## PtBaSi$_{2}$ (space group No. 59)
DFT-r2SCAN results
electrons per atom (filled shells, Ba 5p): 6.0
band centre from the Fermi level (filled shells, Ba 5p): -13.60 eV
electrons per atom (filled shells, Pt 5d): 9.0
band centre from the Fermi level (filled shells, Pt 5d): -4.45 eV
electrons per atom (filled shells, Si 3p): 3.1
band centre from the Fermi level (filled shells, Si 3p): -3.53 eV